Na3CuF6 (Ia-3) by r2SCAN+U, for its lowest face -> γs 0.52 J/m², surface IP 7.05 eV